When the reaction As-As + H2 → As-H + H-As of one molecule with one As-As bond in a-As₂Se₃ (at one 2.51 Å bond picked for a low transition state and as typical, with the attacked As bonded to 1 Se and 2 As, and the leaving As to 2 Se and 1 As at angles of 89° and 107° to the bond, at the transition state) is calculated with r²SCAN+rVV10 (remark: a learned potential made the glass; other bonds change too), the net Bader charge of the arsenic atom under attack is 0.17 e, the Bader charge of the leaving arsenic is 0.50 e, the Bader charge q of the attacking H from the incoming molecule is 0.05 e and the transferred-H Bader charge is -0.24 e.